formula	space group	functional	result
BaAuGe3	I4mm	r2SCAN	Ge 4p orbital occupancy per atom 2.9; normalized first moment of the occupied Ge 4p projected density of states about EF -3.33 eV
La4YP5	I4/m	r2SCAN+rVV10	La 5d orbital occupancy per atom 1.9; La 4f orbital occupancy per atom 0.2; normalized first moment of the occupied La 4f projected density of states about EF -1.20 eV; Y 4d orbital occupancy per atom 1.8; P 3p orbital occupancy per atom 4.0; normalized first moment of the occupied P 3p projected density of states about EF -1.60 eV
CeBN2	P-1	r2SCAN	N 2p orbital occupancy per atom 4.0; barycentre of the filled part of the N 2p band referenced to the valence band edge Ev -4.68 eV
Sc2CoCuGa4	Amm2	r2SCAN	Sc 3d orbital occupancy per atom 1.9; normalized first moment of the occupied Sc 3d projected density of states about EF -1.95 eV; Co 3d orbital occupancy per atom 8.0; normalized first moment of the occupied Co 3d projected density of states about EF -1.38 eV; Cu 3d orbital occupancy per atom 9.6; normalized first moment of the occupied Cu 3d projected density of states about EF -3.83 eV